| compound | case | functional | remark | result |
|---|---|---|---|---|
| Si0.5Ge0.5/Si(110) heterojunction with Br incorporated interstitially at the interface | at a coverage of 1.19 × 10¹⁴ atoms cm⁻² | r2SCAN | another sort of site lies lower; the alloy is an ordered stand-in | E(interstitial in Si interior) − E(main interface site) 0.20 eV; substitutional impurity energy in the bulk of the silicon, referenced to the principal interfacial site -0.07 eV; ΔE vs. main interface site (Ge site, Si0.5Ge0.5 atomic layer 1) -0.25 eV; energy of the interstitial configuration at the interface, measured from the primary interface site 0.00 eV; energy difference ΔE (Ge site in the 2nd Si0.5Ge0.5 atomic plane minus main interfacial site) -0.20 eV; energy at the Ge site in bulk Si0.5Ge0.5 relative to the main interface site -0.22 eV |
| TiN(111)/4H-SiC(0001) interface with P substituted for Si | at a coverage of 3.05 × 10¹⁴ atoms cm⁻² | r2SCAN | a lone dopant may differ; an idealized interface; this method failed its lab check on Si and Ge | substitutional site energy on the Si site in the interior of 4H-SiC, relative to the main interface site 1.10 eV; E(Si site, 5th atomic layer of 4H-SiC) − E(main interface site) 0.84 eV; relative energy of the substitutional impurity on the Si site in the third atomic layer of 4H-SiC, referenced to the main interface site 0.50 eV; energy of the impurity substituting for Si in the first atomic layer of 4H-SiC, relative to the main interface site 0.00 eV |
| substitutional Te on the Ge site at the GaAs/Ge(001) interface | at a coverage of 1.55 × 10¹⁴ atoms cm⁻² | r2SCAN | - | substitutional impurity energy in the bulk of the germanium, referenced to the principal interfacial site 0.19 eV; energy at the substitutional site in the seventh Ge atomic layer relative to the main interface site 0.18 eV; energy for Ge-site substitution in the third atomic layer of Ge with respect to the main interfacial site 0.16 eV; ΔE (substituting for Ge in Ge atomic layer 2, relative to the main interface site) 0.00 eV |
| H as an interstitial at the interface of NiSi0.5Ge0.5(10-1) on Si0.5Ge0.5(111) | 1.88×10¹⁴ per cm² | r2SCAN | an idealized interface; this method failed its lab check | relative energy of an interstitial in the bulk of Si0.5Ge0.5 (main interface site as zero) 1.54 eV; energy of the interstitial configuration at the interface, measured from the primary interface site 0.00 eV; ΔE vs. main interface site (Ge site, NiSi0.5Ge0.5 atomic layer 1) -0.09 eV; relative energy of an interstitial in the bulk of NiSi0.5Ge0.5 (main interface site as zero) 0.71 eV |
| NiAl(001)/GaAs(001) interface with Mg substituted for Ga | at a coverage of 1.56 × 10¹⁴ atoms cm⁻² | HSE06 | a lone dopant may differ; an idealized interface; the same calculation in r2SCAN failed its lab check on Si and Ge | energy at the Ga site in bulk GaAs relative to the main interface site 1.11 eV; energy on the Ga site in the fourth atomic layer of GaAs relative to the main interface site 0.77 eV; energy difference ΔE (Ga site in the 2nd GaAs atomic plane minus main interfacial site) 0.00 eV |
| Te in place of Si at the interface of TiN(001) on Si(001) | 1.35×10¹⁴ per cm² | r2SCAN | a lone dopant may differ; an idealized interface; this method failed its lab check | substitutional impurity energy in the bulk of the silicon, referenced to the principal interfacial site 2.94 eV; energy at the substitutional site in the seventh Si atomic layer relative to the main interface site 2.81 eV; energy for Si-site substitution in the third atomic layer of Si with respect to the main interfacial site 1.69 eV; site energy w.r.t. the main interface site (substitutional, 1st Si atomic layer) 0.00 eV |
| Cd in place of Ga or In at the interface of In0.5Ga0.5P on GaAs(001) | 1.56×10¹⁴ per cm² | r2SCAN | - | energy at the Ga site in bulk GaAs relative to the main interface site 0.10 eV; energy with respect to the principal interfacial site when replacing Ga in the eighth atomic plane of GaAs 0.10 eV; energy on the Ga site in the fourth atomic layer of GaAs relative to the main interface site 0.05 eV; energy difference ΔE (Ga site in the 2nd GaAs atomic plane minus main interfacial site) 0.04 eV; ΔE vs. main interface site (In site, In0.5Ga0.5P atomic layer 1) 0.11 eV; ΔE vs. main interface site (Ga site, In0.5Ga0.5P atomic layer 1) 0.00 eV |
| substitutional Sn on Ge or Si sites at the Ge/Si0.25Ge0.75(001) interface | at a coverage of 1.59 × 10¹⁴ atoms cm⁻² | HSE06 | the alloy is an ordered stand-in | energy at the Si site in bulk Si0.25Ge0.75 relative to the main interface site 0.01 eV; site energy w.r.t. the main interface site (substitutional, 1st Ge atomic layer) 0.01 eV; ΔE (substituting for Ge in Ge atomic layer 2, relative to the main interface site) 0.00 eV; substitutional impurity energy in the bulk of the germanium, referenced to the principal interfacial site 0.01 eV |
| Si→Te substitution at the NiSi2(001)/Si(001) junction interface | at a coverage of 1.69 × 10¹⁴ atoms cm⁻² | r2SCAN | a lone dopant may differ; an idealized interface; this method failed its lab check | energy difference ΔE (Si site in the 2nd NiSi2 atomic plane minus main interfacial site) 0.04 eV; energy at the Si site in bulk NiSi2 relative to the main interface site 1.23 eV |
| Te in place of P at the interface of In0.5Al0.5P on In0.5Ga0.5P(001) | 1.55×10¹⁴ per cm² | HSE06 | - | energy at the P site in bulk In0.5Ga0.5P relative to the main interface site -0.03 eV; energy relative to the main interface site (P site, third atomic layer of In0.5Ga0.5P) 0.00 eV; ΔE vs. main interface site (P site, In0.5Ga0.5P atomic layer 1) 0.04 eV; energy at the P site in bulk In0.5Al0.5P relative to the main interface site 0.07 eV |
| B in place of Si at the interface of CoSi2(111) on Si(111), type B | 1.95×10¹⁴ per cm² | HSE06 | another sort of site lies lower; the contact is strongly strained; a lone dopant may differ; an idealized interface; the same calculation in r2SCAN failed its lab check | substitutional impurity energy in the bulk of the silicon, referenced to the principal interfacial site 0.26 eV; energy for Si-site substitution in the third atomic layer of Si with respect to the main interfacial site 0.00 eV; ΔE (substituting for Si in Si atomic layer 2, relative to the main interface site) 0.08 eV; energy at the Si site in bulk CoSi2 relative to the main interface site 0.42 eV |
| Tl in place of Ge or Si at the interface of Si0.5Ge0.5 on Si(001) | 1.69×10¹⁴ per cm² | r2SCAN | the alloy is an ordered stand-in | substitutional impurity energy in the bulk of the silicon, referenced to the principal interfacial site 0.24 eV; energy change on moving the solute from the main interface site to a substitutional site in the 6th Si atomic layer 0.24 eV; energy for Si-site substitution in the third atomic layer of Si with respect to the main interfacial site 0.18 eV; site energy w.r.t. the main interface site (substitutional, 1st Si atomic layer) 0.11 eV; ΔE vs. main interface site (Si site, Si0.5Ge0.5 atomic layer 1) 0.10 eV; energy difference ΔE (Ge site in the 2nd Si0.5Ge0.5 atomic plane minus main interfacial site) 0.06 eV |
| C substituting for Ge at the NiGe(101)/Ge(111) interface | at a coverage of 1.79 × 10¹⁴ atoms cm⁻² | r2SCAN | another sort of site lies lower; a lone dopant may differ; an idealized interface; this method failed its lab check | energy of the interstitial configuration at the interface, measured from the primary interface site -0.31 eV; energy at the Ge site in bulk NiGe relative to the main interface site 0.69 eV |
| Ga- or In-site Al at the In0.25Ga0.75As-on-GaAs(001) interface | at a coverage of 1.56 × 10¹⁴ atoms cm⁻² | r2SCAN | - | energy at the Ga site in bulk In0.25Ga0.75As relative to the main interface site 0.00 eV |
| substitutional Te on the Si site at the GaP/Si(001) interface | at a coverage of 1.69 × 10¹⁴ atoms cm⁻² | r2SCAN | - | substitutional impurity energy in the bulk of the silicon, referenced to the principal interfacial site 0.23 eV; energy at the substitutional site in the seventh Si atomic layer relative to the main interface site 0.22 eV; energy for Si-site substitution in the third atomic layer of Si with respect to the main interfacial site 0.31 eV; ΔE (substituting for Si in Si atomic layer 2, relative to the main interface site) 0.00 eV; site energy w.r.t. the main interface site (substitutional, 1st Si atomic layer) 0.09 eV |
| Si→P substitution at the TiN(001)/Si(001) junction interface | at a coverage of 1.35 × 10¹⁴ atoms cm⁻² | r2SCAN | an idealized interface; this method failed its lab check | substitutional impurity energy in the bulk of the silicon, referenced to the principal interfacial site 1.46 eV; energy at the substitutional site in the seventh Si atomic layer relative to the main interface site 1.32 eV; energy for Si-site substitution in the third atomic layer of Si with respect to the main interfacial site 0.80 eV; site energy w.r.t. the main interface site (substitutional, 1st Si atomic layer) 0.00 eV |
| Sb substituting for Si at the HfSi2(010)/Si(001) interface | at a coverage of 1.69 × 10¹⁴ atoms cm⁻² | HSE06 | the contact is strongly strained; an idealized interface; the same calculation in r2SCAN failed its lab check | substitutional impurity energy in the bulk of the silicon, referenced to the principal interfacial site 0.87 eV; energy for Si-site substitution in the third atomic layer of Si with respect to the main interfacial site 0.54 eV; energy difference ΔE (Si site in the 2nd HfSi2 atomic plane minus main interfacial site) 0.00 eV; energy at the Si site in bulk HfSi2 relative to the main interface site -0.09 eV |
| F_i at the NiSi0.5Ge0.5(10-1)/Si0.5Ge0.5(111) interface | at a coverage of 1.88 × 10¹⁴ atoms cm⁻² | HSE06 | another sort of site lies lower; a lone dopant may differ; an idealized interface; the same calculation in r2SCAN failed its lab check | relative energy of an interstitial in the bulk of Si0.5Ge0.5 (main interface site as zero) 1.40 eV; ΔE(X_Si, interface) vs. main interface site -0.61 eV; energy of the interstitial configuration at the interface, measured from the primary interface site 0.00 eV; relative energy of an interstitial in the bulk of NiSi0.5Ge0.5 (main interface site as zero) 2.62 eV |
| Si→In substitution at the NiSi(001)/Si(001) junction interface | at a coverage of 1.12 × 10¹⁴ atoms cm⁻² | HSE06 | the contact is strongly strained; an idealized interface; the same calculation in r2SCAN failed its lab check | substitutional impurity energy in the bulk of the silicon, referenced to the principal interfacial site 1.75 eV; energy for Si-site substitution in the third atomic layer of Si with respect to the main interfacial site 0.93 eV; site energy w.r.t. the main interface site (substitutional, 1st Si atomic layer) 0.00 eV; energy of the interstitial configuration at the interface, measured from the primary interface site -0.18 eV; energy difference ΔE (Si site in the 2nd NiSi atomic plane minus main interfacial site) 0.04 eV; energy at the Si site in bulk NiSi relative to the main interface site 1.06 eV |
| Fe in place of Al or Ga at the interface of Al0.25Ga0.75N on GaN(0001) | 2.85×10¹⁴ per cm² | r2SCAN | - | energy at the Ga site in bulk GaN relative to the main interface site 0.01 eV; E(Ga site, 5th atomic layer of GaN) − E(main interface site) 0.01 eV; energy relative to the main interface site (Ga site, third atomic layer of GaN) 0.01 eV; ΔE vs. main interface site (Ga site, GaN atomic layer 1) 0.01 eV; energy difference ΔE (Ga site in the 2nd Al0.25Ga0.75N atomic plane minus main interfacial site) 0.00 eV; energy at the Al site in bulk Al0.25Ga0.75N relative to the main interface site 0.02 eV |
| S substituting for Si at the TiSi(001)/Si(111) interface | at a coverage of 1.95 × 10¹⁴ atoms cm⁻² | r2SCAN | the contact is strongly strained; a lone dopant may differ; an idealized interface; this method failed its lab check | energy at the Si site in bulk TiSi relative to the main interface site 1.21 eV |
| Ge-for-Si substitution at the abrupt interface of SiO2 with (001)-oriented Si | at a coverage of 1.69 × 10¹⁴ atoms cm⁻² | r2SCAN | energies inside the oxide are probably several eV too high; an idealized interface; this method failed its lab check | energy at the Si site in bulk SiO2 relative to the main interface site 3.85 eV |
| N substituting for Si at the MoSi2(110)/Si(111) interface | at a coverage of 1.95 × 10¹⁴ atoms cm⁻² | r2SCAN | another sort of site lies lower; the contact is strongly strained; an idealized interface; this method failed its lab check | energy of the interstitial configuration at the interface, measured from the primary interface site -0.49 eV; ΔE(X_Si, interface) vs. main interface site 0.61 eV; energy at the Si site in bulk MoSi2 relative to the main interface site 3.32 eV; energy at the Mo site in bulk MoSi2 relative to the main interface site 3.01 eV |
| GaAs/Ge(110) heterojunction with Br incorporated interstitially at the interface | at a coverage of 1.46 × 10¹⁴ atoms cm⁻² | HSE06 | another sort of site lies lower | E(interstitial in Ge interior) − E(main interface site) 0.33 eV; site energy w.r.t. the main interface site (substitutional, 1st Ge atomic layer) -0.18 eV; energy of the interstitial configuration at the interface, measured from the primary interface site 0.00 eV |